Simulation summary

| Formula | Symmetry | Theory | Remark | Formation energy per atom [eV/atom] |
|---|---|---|---|---|
| Y2La2GePTe2 | P2/m | optPBE-vdW | - | -1.47 |
| Pb3Se2Te | P21/m | WC | doubtful: it includes the strain energy of another functional's geometry | -0.54 |
| LiCa2SrN | P4/mmm | r2SCAN | - | -0.42 |
| Cu2Ta | P63/mmc | r2SCAN+SOC | - | 0.23 |
| GaGePb | R-3m | PBEsol | - | 0.24 |
| Sn2Te3 | R-3m | optB88-vdW | - | -0.22 |
| ordered TaW0.5Mo0.5 | P4/mmm | rMS-RPBEl | - | -0.14 |
| NaKRbFrOBr2 | Imm2 | rMS-RPBEl | - | -1.41 |
| Hf3Te2SeH3I3 | Cm | LDA | - | -1.05 |
| ZrV3Ru4 | Im-3m | SevenNet-0 (machine-learned potential) | - | -0.25 |
| BiGaO4 | Cmmm | PBEsol | - | -1.30 |
| Sc2O2Se | P-3m1 | MS-PBEl | - | -2.95 |
| TiPS | Immm | r2SCAN | - | -1.20 |
| In4AsP3 | Cm | LDA | doubtful: it includes the strain energy of another functional's geometry | -0.20 |
| TaFeCoPb | F-43m | r2SCAN+rVV10 | - | 0.25 |
| PdMoW2 | P4/mmm | r2SCAN | - | 0.28 |
| ordered K0.2Na0.8Br | R-3m | LDA | - | -1.91 |
| CdZn2MgTe4 | Pm | r2SCAN+SOC | - | -0.66 |
| Y3MgO | Pm-3m | LDA | - | -1.41 |
| MoGeO2 | C2/m | HSE06 | doubtful: it includes the strain energy of another functional's geometry | -1.08 |
| SrTe2O6 | R3 | MACE-MPA-0+D3(BJ) (machine-learned potential) | - | -1.68 |
| W3TaTi2 | P3m1 | r2SCAN+D3(BJ)+SOC | - | -0.04 |
| SnKSb | R3m | LDA | - | -0.36 |
| GaFeGe | F-43m | rSCAN | doubtful: a missing or small moment may come from starting with too little spin, or none | 0.24 |